Calculated properties

With DFT-r2SCAN, we obtain for oxygen trapped by the titanium vacancy in Ti3SiC2 (P6_3/mmc) (lowest in energy of the symmetry-distinct Ti sites, O–Ti coordination number 3, one Si atom shifted from Si site to Ti site) a lowest of the three local vibrational mode energies of O (host atoms fixed) of 53 meV, a second-lowest of the three local vibrational mode energies of O (host atoms fixed) of 53 meV and a ħω_max of the three O modes (fixed host) of 57 meV.
With DFT-r2SCAN, we obtain for oxygen trapped by the silicon vacancy in ZrSi2 (Cmcm) (lowest in energy of the symmetry-distinct Si sites, O coordination: 1 Si + 2 Zr) a lowest of the three local vibrational mode energies of O (host atoms fixed) of 43 meV, a second-lowest of the three local vibrational mode energies of O (host atoms fixed) of 45 meV and a ħω_max of the three O modes (fixed host) of 64 meV.